Computed values

an O vacancy with added H near the interface of amorphous Al2O3 on β-Ga2O3(-201) (1.4 Å into the amorphous Al2O3 from interface 1) was studied in r2SCAN (remark: one site in one model; the passivant doesn't stay bonded at the defect; its depth differs with its charge; the same calculation in HSE06 missed its lab check), where its thermodynamic transition level ε(+3/+1) relative to the β-Ga₂O₃ VBM equals 2.21 eV.
Within r2SCAN, Al on Ga's site with added H near the interface of amorphous SiO2 on β-Ga2O3(-201) (2.5 Å into β-Ga₂O₃ from interface 1) (remark: one site in one model; one charge is only metastable; involves a charge at which the stack's own anions bond to each other; its depth differs with its charge; the same calculation in HSE06 missed its lab check) is found to have a thermodynamic transition level ε(+3/+1) relative to the β-Ga₂O₃ VBM of -0.08 eV.